Simulation summary

[DFT (PBEsol)] monoclinic FeCoB2 (P2_1/m, no. 11), P21/m order with 60% unlike pairs: mass per unit volume = 7.439 g cm⁻³, mean NN distance = 1.966 Å
[PBEsol+DMFT] orthorhombic FeCo3Ni2 (Amm2, no. 38): maximum PM-phase persistent d-shell moment = 1.624 μ_B, highest instantaneous on-site magnetic moment of the d electrons = 2.307 μ_B, QP mass enhancement = 2.376
[hybrid DFT (HSE06)] trigonal PdPt2NiGe2 (P3m1, no. 156), at 3 GPa: calculated electronic band gap = 0.00 eV
[DFT-LDA] trigonal CoNi4Ru2Ge4 (P3m1, no. 156): electronic DOS in a window of about ±0.4 eV centered on the Fermi energy = 0.830 states/eV per atom
[DFT (r2SCAN)] γ-Y2Si2O7: ΔH_f = -3.55 eV/atom
[rev-vdW-DF2] Hg4Se3S (P-1) (remark: doubtful: the cells may differ in a second way, such as a distortion that only some of them made, so their differences needn't come from the stated change): reflectivity at 589 nm = 39.71 %
[DFT (r2SCAN)] tetragonal ordered TiIn0.8Al0.2 (P4/mmm, no. 123): electronic DOS in a window of about ±0.2 eV centered on the Fermi energy = 0.764 states/eV per atom
[DFT (r2SCAN)] TiWMo2Si2Ge6 (Imm2): average volume per atom = 14.8 Å³/atom